First-principles data

formula	case	theory	remark	result
amorphous HfO₂ with 6.7 OH per 100 Å² of surface	reaction C2H5O* + H* → EtOH at a full inhibitor layer of ethanol (bound by EtOH + OH* → C2H5O* + H2O; 5.9 per nm²), surface cell area 1.19 nm²	transition-state theory on optB88-vdW//r2SCAN+rVV10	r2SCAN+rVV10 missed its lab check on layers' densities and losses; one patch of a glass that a learned potential made	Arrhenius activation energy of the forward reaction (250 °C) 0.43 eV; log10 of the rate constant of the forward reaction in s⁻¹ (250 °C) 9.6; log10 of the reverse rate constant in s⁻¹ (250 °C) 10.3; Arrhenius activation energy of desorption of the gaseous product (250 °C) 0.77 eV; log10 of the rate constant of desorption of the gaseous product in s⁻¹ (250 °C) 9.8
amorphous Al2O3 with 7.2 OH per nm²	reaction C11H19O2* + H* → Hthd at a full inhibitor layer of 2,2,6,6-tetramethyl-3,5-heptanedione (enol) (bound by Hthd + OH* → C11H19O2* + H2O; 1.8 per nm²), 1.11 nm² cell	transition-state theory on ωB97M-V//r2SCAN+rVV10	r2SCAN+rVV10 missed its lab check on layers' densities and losses; crowded by its periodic images; one patch of a glass that a learned potential made; the slab has a lower form	Arrhenius activation energy of the forward reaction (250 °C) 1.45 eV; log10 of the rate constant of the forward reaction in s⁻¹ (250 °C) -0.9; log10 of the reverse rate constant in s⁻¹ (250 °C) 12.1